formula, space group, system, functional, remark, energy relative to the ferromagnetic start [meV per Fe atom]
CdFeC2O6, R-3, opposite spins on successive (0001) layers, r2SCAN, "doubtful: the cells may be in different spin or electronic states, so their differences needn't come from the stated change", 0.96